V_O–H complex near the a-HfO2/a-SiO2 interface, a-HfO2 side of interface 1, d = 2.7 Å by HISS (remark: one site in one model; the passivant doesn't stay bonded at the defect; a nearby site is lower; a lower state of another sort isn't counted; the same calculation in HSE06 missed its lab check) → thermodynamic charge-state transition energy (+3/+1) measured from the valence band top of amorphous HfO2 3.26 eV